DFT results

G0W0 from r2SCAN, with spin-orbit coupling where it matters, at 300 K predicts that the mercury titanium oxide HgTiO3 (R-3) has an n-type DOS effective mass md* at the G₀W₀ level of 0.78 m_0.
G0W0 from r2SCAN, with spin-orbit coupling where it matters, at 300 K predicts that the sodium cadmium phosphide Na4CdP2 (Pmn2_1) has an n-type DOS effective mass md* at the G₀W₀ level of 0.15 m_0.
G0W0 from r2SCAN, with spin-orbit coupling where it matters, at 300 K predicts that ZnInSbTe (Cc) (start: r²SCAN, carriers: electrons) has an n-type DOS effective mass md* at the G₀W₀ level of 0.07 m_0.
G0W0 from r2SCAN, with spin-orbit coupling where it matters, at 300 K predicts that GaSiS (R-3m) (start: r²SCAN, carriers: electrons) has an n-type DOS effective mass md* at the G₀W₀ level of 0.21 m_0.
G0W0 from r2SCAN, with spin-orbit coupling where it matters, at 300 K gives Na6LiSc14As7S14 (R3) an n-type DOS effective mass md* at the G₀W₀ level of 1.85 m_0.
G0W0 from r2SCAN, with spin-orbit coupling where it matters, at 300 K gives ZnGa4Sb4Te (P1) (start: r²SCAN, carriers: electrons) an n-type DOS effective mass md* at the G₀W₀ level of 0.05 m_0.
G0W0 from r2SCAN, with spin-orbit coupling where it matters, at 300 K predicts that the zinc palladium oxide ZnPdO3 (P-31c) has an n-type DOS effective mass md* at the G₀W₀ level of 3.92 m_0.
G0W0 from r2SCAN, with spin-orbit coupling where it matters, at 300 K predicts that the zinc beryllium sulfide Zn3Be2S5 (Cm) (start: r²SCAN, carriers: electrons) has an n-type DOS effective mass md* at the G₀W₀ level of 0.47 m_0.
G0W0 from r2SCAN, with spin-orbit coupling where it matters, at 300 K predicts that the zinc niobium sulfide ZnNb4S8 (F-43m) (start: r²SCAN, carriers: electrons) has an n-type DOS effective mass md* at the G₀W₀ level of 2.37 m_0.
G0W0 from r2SCAN, with spin-orbit coupling where it matters, at 300 K gives the titanium tin oxide TiSn5O12 (P-42_1m) an n-type DOS effective mass md* at the G₀W₀ level of 0.29 m_0.
G0W0 from r2SCAN, with spin-orbit coupling where it matters, at 300 K gives the lithium cadmium phosphide Li4CdP2 (Cc) an n-type DOS effective mass md* at the G₀W₀ level of 0.42 m_0.
G0W0 from r2SCAN, with spin-orbit coupling where it matters, at 300 K predicts that Hf3TeSe5 (P31m) (start: r²SCAN, carriers: electrons) has an n-type DOS effective mass md* at the G₀W₀ level of 1.86 m_0.
G0W0 from r2SCAN, with spin-orbit coupling where it matters, at 300 K predicts that the cadmium gallium fluoride Cd2GaF7 (Pnma) (start: r²SCAN, carriers: electrons) has an n-type DOS effective mass md* at the G₀W₀ level of 0.42 m_0.
G0W0 from r2SCAN, with spin-orbit coupling where it matters, at 300 K predicts that the platinum sulfide PtS2 (R-3m) has an n-type DOS effective mass md* at the G₀W₀ level of 2.07 m_0.
G0W0 from r2SCAN, with spin-orbit coupling where it matters, at 300 K gives the cesium palladium platinum selenide Cs2Pd3PtSe6 (R-3m) (start: r²SCAN, carriers: electrons) an n-type DOS effective mass md* at the G₀W₀ level of 2.22 m_0.
G0W0 from r2SCAN, with spin-orbit coupling where it matters, at 300 K gives the potassium niobium selenide KNbSe2 (P6_3/mmc) an n-type DOS effective mass md* at the G₀W₀ level of 3.36 m_0.